Crystal	Symmetry	Method	Reflectivity at 450 nm [%]	Reflectivity at 550 nm [%]	Reflectivity at 633 nm [%]	Reflectivity at 650 nm [%]
Sn4SbTeSe2	P2/m	r²SCAN+rVV10	70	70	70	70
TaVP	Pnma	r2SCAN	51	55	57	57
Mn2RhSi	F-43m	r2SCAN	48	52	49	49
Y2ZnAl2	P4/mbm	r2SCAN	52	54	53	53
ScRuP	P-62m	r2SCAN	47	47	46	45
TbAsS	Pnma	r2SCAN	37	44	48	48
LaPdZn2	Cmcm	r2SCAN	54	59	56	55
La4Bi2SbP	P2/m	r²SCAN+rVV10	40	35	32	33